With DFT (r2SCAN), we obtain for M'-YTaO4 (space group P2/c) (+2.4% shear strain between [100] and [010]) a total energy per atom referenced to zero strain of 1.637 meV/atom and a shearing stress of 1.779 GPa.